r²SCAN ΔSCF on r²SCAN+rVV10 geometries predicts that a surface Mg atom (bonded to 5 O, and to O of the adsorbate; 0.1 Å above the adsorbate-free surface's top heavy atom; one of 2 alike) beside adsorbed atomic O on clean (100)-oriented MgO surface (coverage = 0.71/nm2) (remark: its calibration, in a metal, may not carry over) has a Mg 2p3/2 BE (vs. E_vac of the adsorbate-free surface, one-point calibration to experiment) of 53.97 eV.